Crystal	Space group	Case	Theory	Remark	Lattice thermal conductivity at 300 K (1e17 defects/cm³) [W/(m K)]	Lattice thermal conductivity at 300 K (1e18 defects/cm³) [W/(m K)]	Lattice thermal conductivity at 300 K (1e19 defects/cm³) [W/(m K)]	Lattice thermal conductivity at 300 K (1e20 defects/cm³) [W/(m K)]
3C-SiC	#216	Hf_C defect, charge-neutral defect, Hf relaxed from the lattice site to an interstitial-like position next to a vacancy	HSE06 (partly with r²SCAN force constants) + T-matrix and Boltzmann transport	the same calculation in r2SCAN missed its lab check; may not be converged in the phonon mesh; from a small supercell, whose images affect the defect strongly	535	497	341	125